DFT results

Pca2₁ HfO₂ with Sc on 9.38% and P on 9.38% of the cation sites, stress-free, one quasi-random Hf26Sc3P3O64 cell | r²SCAN+rVV10 | V per cation 33.28 Å3 | d_polar, anion average, referenced to fluorite sites 0.223 Å
tetragonal (P42/nmc) HfO2 with Ti on 6.25% of the cation sites, clamped to the polar phase's (111) plane at +3% biaxial strain, in its own lowest orientation, one quasi-random Hf30Ti2O64 cell | r²SCAN+rVV10 (remark: the tetragonal cell is distorted, and is tetragonal only on average) | V per cation 33.58 Å3 | mean in-plane stress (tensile positive) 3.0 GPa